At the HSE06 hybrid DFT level, ZrAgAl [P-6m2] shows a volume of 18.6 Å³ per atom.
Experimentally, CuAlTe2 (I-42d) has a linear thermal expansion coefficient of 9.13 10⁻⁶/K (chalcopyrite, powder, 298 K, average over directions, (2a+c)/3, X-ray diffraction). At the r2SCAN meta-GGA level, CuAlTe2 [I-42d] (remark: doubtful: the result may have an error that comes from the set-up or the analysis) shows a mean linear thermal expansion coefficient at 300 K of 6.327 10⁻⁶/K.